With PBEsol, harmonic, we obtain for zircon-type yttrium vanadate (element: V) a root-mean-square displacement of V along one axis at 298 K by PBEsol of 0.068 Å.